Calculated properties

compound  system  functional  Wiberg bond index (WBI) for the Ge-H bond to the departing group  IAO partial charge of the central Ge [e]  IAO charge q(H) of the leaving atom [e]  Wiberg index for the partially formed Ge-O bond
transition state in the aqueous cleavage of the Ge-H bond of GeH2(SiH3)-H (a cluster model of SiGe) by water (helped by NH3)  3 further explicit waters, etchant at 1 mol/L, direct path with no adduct; at this point: Ge-O forms, Ge-H breaks and 2 H transfers  ωB97M-V/SMD//B3LYP-D4  0.21  0.56  -0.34  0.58